Simulation summary

formula  symmetry  method  result
triclinic C₁₃H₁₄FeO₅  P1̄  r2SCAN+rVV10  electrons per atom (filled shells, Fe 3d) 6.8; band centre from the valence band top (filled shells, Fe 3d) -1.60 eV; electrons per atom (filled shells, H 1s) 0.7; band centre from the valence band top (filled shells, H 1s) -5.02 eV; electrons per atom (filled shells, C 2p) 2.7; band centre from the valence band top (filled shells, C 2p) -4.80 eV
MgIrAgZn  F-43m  r²SCAN  electrons per atom (filled shells, Ir 5d) 8.7; band centre from the Fermi level (filled shells, Ir 5d) -2.16 eV; electrons per atom (filled shells, Ag 4d) 9.9; band centre from the Fermi level (filled shells, Ag 4d) -5.47 eV; electrons per atom (filled shells, Zn 3d) 10; band centre from the Fermi level (filled shells, Zn 3d) -7.33 eV
orthorhombic SrCu₂Se₂  Pnma  r²SCAN  electrons per atom (filled shells, Cu 3d) 9.8; band centre from the valence band top (filled shells, Cu 3d) -2.41 eV; electrons per atom (filled shells, Se 4p) 5.1; band centre from the valence band top (filled shells, Se 4p) -3.83 eV
monoclinic GaSnF₄  C2/m  r²SCAN  electrons per atom (filled shells, Sn 5p) 0.8; band centre from the valence band top (filled shells, Sn 5p) -3.88 eV; electrons per atom (filled shells, F 2p) 5.6; band centre from the valence band top (filled shells, F 2p) -3.98 eV
C18H10F2N2O4  P21/c  r2SCAN+rVV10  electrons per atom (filled shells, C 2p) 2.5; band centre from the valence band top (filled shells, C 2p) -5.30 eV; electrons per atom (filled shells, H 1s) 0.6; band centre from the valence band top (filled shells, H 1s) -6.01 eV; electrons per atom (filled shells, O 2p) 4.6; band centre from the valence band top (filled shells, O 2p) -4.48 eV
tetragonal FePdO₄  I4₁md  r2SCAN+U  electrons per atom (filled shells, Fe 3d) 5.6; band centre from the Fermi level (filled shells, Fe 3d) -6.09 eV; electrons per atom (filled shells, Pd 4d) 7.8; band centre from the Fermi level (filled shells, Pd 4d) -4.14 eV; electrons per atom (filled shells, O 2p) 4.9; band centre from the Fermi level (filled shells, O 2p) -3.44 eV
NaUTiO5  C2/c  r2SCAN+U  electrons per atom (filled shells, U 6d) 1.6; band centre from the valence band top (filled shells, U 6d) -3.98 eV; electrons per atom (filled shells, U 5f) 2.5; band centre from the valence band top (filled shells, U 5f) -1.63 eV; electrons per atom (filled shells, Ti 3d) 2.0; band centre from the valence band top (filled shells, Ti 3d) -3.54 eV
Rb2NpPuS4  P2/m  r2SCAN+rVV10  electrons per atom (filled shells, Pu 5f) 5.3; band centre from the valence band top (filled shells, Pu 5f) -1.06 eV; electrons per atom (filled shells, S 3p) 4.8; band centre from the valence band top (filled shells, S 3p) -3.27 eV
PaSiO4F  C2/m  r²SCAN  electrons per atom (filled shells, Pa 6d) 1.5; band centre from the valence band top (filled shells, Pa 6d) -3.66 eV; electrons per atom (filled shells, Pa 5f) 1.4; band centre from the valence band top (filled shells, Pa 5f) -2.38 eV; electrons per atom (filled shells, Si 3p) 0.8; band centre from the valence band top (filled shells, Si 3p) -3.89 eV
tetragonal K₂BaPuF₈  I4̄m2  r2SCAN+U  electrons per atom (filled shells, K 3p) 6.0; band centre from the valence band top (filled shells, K 3p) -10.27 eV; electrons per atom (filled shells, Ba 5p) 5.9; band centre from the valence band top (filled shells, Ba 5p) -9.49 eV; electrons per atom (filled shells, Pu 6d) 1.1; band centre from the valence band top (filled shells, Pu 6d) -3.31 eV
Cs2TiCu2Po4  C222  r2SCAN+rVV10  electrons per atom (filled shells, Cs 5p) 6.0; band centre from the valence band top (filled shells, Cs 5p) -9.25 eV; electrons per atom (filled shells, Ti 3d) 2.8; band centre from the valence band top (filled shells, Ti 3d) -1.68 eV; electrons per atom (filled shells, Cu 3d) 9.8; band centre from the valence band top (filled shells, Cu 3d) -2.21 eV
Ba4Ag2Mn2O2(AsO3)(AsO4)3  P1  r2SCAN+U  electrons per atom (filled shells, Ag 4d) 9.8; band centre from the valence band top (filled shells, Ag 4d) -2.62 eV; electrons per atom (filled shells, Ba 5p) 5.9; band centre from the valence band top (filled shells, Ba 5p) -11.67 eV; electrons per atom (filled shells, Mn 3d) 4.9; band centre from the valence band top (filled shells, Mn 3d) -3.89 eV
rhombohedral LaMg₂Pd₄Al  R3̄m  r²SCAN  electrons per atom (filled shells, Al 3p) 2.4; band centre from the Fermi level (filled shells, Al 3p) -3.79 eV
SrCa2YRh  P4/mmm  r²SCAN  electrons per atom (filled shells, Y 4d) 2.1; band centre from the Fermi level (filled shells, Y 4d) -1.41 eV; electrons per atom (filled shells, Rh 4d) 8.8; band centre from the Fermi level (filled shells, Rh 4d) -2.27 eV
PtAu2Zn3  P4/mmm  r²SCAN  electrons per atom (filled shells, Pt 5d) 9.3; band centre from the Fermi level (filled shells, Pt 5d) -3.66 eV; electrons per atom (filled shells, Au 5d) 9.8; band centre from the Fermi level (filled shells, Au 5d) -5.23 eV; electrons per atom (filled shells, Zn 3d) 10; band centre from the Fermi level (filled shells, Zn 3d) -7.86 eV
LaAuO2  R-3m  r²SCAN  electrons per atom (filled shells, La 5d) 1.1; band centre from the valence band top (filled shells, La 5d) -2.82 eV; electrons per atom (filled shells, La 4f) 0.2; band centre from the valence band top (filled shells, La 4f) -1.61 eV; electrons per atom (filled shells, Au 5d) 9.4; band centre from the valence band top (filled shells, Au 5d) -2.20 eV
tetragonal ScPd₅Zn₂  I4/mmm  r²SCAN  electrons per atom (filled shells, Sc 3d) 1.7; band centre from the Fermi level (filled shells, Sc 3d) -2.79 eV; electrons per atom (filled shells, Pd 4d) 9.4; band centre from the Fermi level (filled shells, Pd 4d) -3.06 eV; electrons per atom (filled shells, Zn 3d) 10; band centre from the Fermi level (filled shells, Zn 3d) -7.37 eV
V₄AlC₃ MAX phase  P6₃/mmc  r²SCAN  electrons per atom (filled shells, V 3d) 3.9; band centre from the Fermi level (filled shells, V 3d) -3.25 eV; electrons per atom (filled shells, Al 3p) 2.3; band centre from the Fermi level (filled shells, Al 3p) -3.58 eV; electrons per atom (filled shells, C 2p) 3.3; band centre from the Fermi level (filled shells, C 2p) -4.72 eV
triclinic C₉H₇Mo₂N₇O₆  P1̄  r2SCAN+rVV10  electrons per atom (filled shells, Mo 4d) 3.4; band centre from the valence band top (filled shells, Mo 4d) -4.78 eV; electrons per atom (filled shells, C 2p) 2.7; band centre from the valence band top (filled shells, C 2p) -4.93 eV; electrons per atom (filled shells, O 2p) 4.7; band centre from the valence band top (filled shells, O 2p) -3.23 eV
hexagonal RbHgSb  P6₃/mmc  r2SCAN+rVV10  electrons per atom (filled shells, Sb 5p) 4.4; band centre from the Fermi level (filled shells, Sb 5p) -1.86 eV
orthorhombic ZrCu₂  Cmcm  r²SCAN  electrons per atom (filled shells, Zr 4d) 3.4; band centre from the Fermi level (filled shells, Zr 4d) -2.45 eV; electrons per atom (filled shells, Cu 3d) 9.7; band centre from the Fermi level (filled shells, Cu 3d) -3.63 eV
Ta2Ni3S8  Pbam  r²SCAN  electrons per atom (filled shells, Ni 3d) 8.6; band centre from the valence band top (filled shells, Ni 3d) -1.96 eV; electrons per atom (filled shells, Ta 5d) 3.8; electrons per atom (filled shells, S 3p) 4.5; band centre from the valence band top (filled shells, S 3p) -3.28 eV
orthorhombic La₂Zn₅In  Cmcm  r²SCAN  electrons per atom (filled shells, La 5d) 2.7; band centre from the Fermi level (filled shells, La 5d) -1.87 eV; electrons per atom (filled shells, La 4f) 0.2; band centre from the Fermi level (filled shells, La 4f) -1.18 eV; electrons per atom (filled shells, Zn 3d) 10; band centre from the Fermi level (filled shells, Zn 3d) -7.26 eV
orthorhombic MgCoGe  Pnma  r²SCAN  electrons per atom (filled shells, Co 3d) 8.1; band centre from the Fermi level (filled shells, Co 3d) -1.69 eV; electrons per atom (filled shells, Ge 4s) 1.6; band centre from the Fermi level (filled shells, Ge 4s) -9.17 eV; electrons per atom (filled shells, Ge 4p) 3.6; band centre from the Fermi level (filled shells, Ge 4p) -3.46 eV
tetragonal MnFe₄SiB₂  I4/mcm  r²SCAN  electrons per atom (filled shells, Mn 3d) 5.8; band centre from the Fermi level (filled shells, Mn 3d) -2.66 eV; electrons per atom (filled shells, Fe 3d) 6.8; band centre from the Fermi level (filled shells, Fe 3d) -2.89 eV; electrons per atom (filled shells, Si 3p) 3.2; band centre from the Fermi level (filled shells, Si 3p) -4.67 eV
monoclinic Pb₂Nb₂O₃(SeO₃)₄  C2/c  r²SCAN  electrons per atom (filled shells, Pb 6s) 1.9; band centre from the valence band top (filled shells, Pb 6s) -5.03 eV; electrons per atom (filled shells, Pb 6p) 0.9; band centre from the valence band top (filled shells, Pb 6p) -3.25 eV; electrons per atom (filled shells, Nb 4d) 2.5; band centre from the valence band top (filled shells, Nb 4d) -3.96 eV
hexagonal CeAuIn  P6̄2m  r²SCAN  electrons per atom (filled shells, Ce 5d) 2.1; band centre from the Fermi level (filled shells, Ce 5d) -2.45 eV; electrons per atom (filled shells, Ce 4f) 1.2; band centre from the Fermi level (filled shells, Ce 4f) -0.36 eV; electrons per atom (filled shells, Au 5d) 9.5; band centre from the Fermi level (filled shells, Au 5d) -5.14 eV
monoclinic Ga₂TiO₅  C2/c  r²SCAN  electrons per atom (filled shells, Ga 4s) 0.5; band centre from the valence band top (filled shells, Ga 4s) -5.74 eV; electrons per atom (filled shells, Ga 4p) 0.7; band centre from the valence band top (filled shells, Ga 4p) -3.62 eV; electrons per atom (filled shells, Ti 3d) 1.9; band centre from the valence band top (filled shells, Ti 3d) -3.20 eV
triclinic C₁₂H₁₅ClN₄O₈  P1̄  r2SCAN+rVV10  electrons per atom (filled shells, N 2p) 2.2; band centre from the valence band top (filled shells, N 2p) -7.43 eV; electrons per atom (filled shells, Cl 3p) 5.1; band centre from the valence band top (filled shells, Cl 3p) -2.41 eV
YBi3Te6  P21/m  r2SCAN+rVV10  electrons per atom (filled shells, Te 5p) 4.4; band centre from the valence band top (filled shells, Te 5p) -2.47 eV
Ba2CaPdO6  Fm-3m  r²SCAN  electrons per atom (filled shells, Ba 5p) 5.9; band centre from the Fermi level (filled shells, Ba 5p) -10.74 eV; electrons per atom (filled shells, Pd 4d) 7.5; band centre from the Fermi level (filled shells, Pd 4d) -4.86 eV; electrons per atom (filled shells, O 2p) 5.1; band centre from the Fermi level (filled shells, O 2p) -1.80 eV
Pd4Se  P-421c  r²SCAN  electrons per atom (filled shells, Pd 4d) 9.3; band centre from the Fermi level (filled shells, Pd 4d) -2.53 eV; electrons per atom (filled shells, Se 4p) 4.1; band centre from the Fermi level (filled shells, Se 4p) -6.03 eV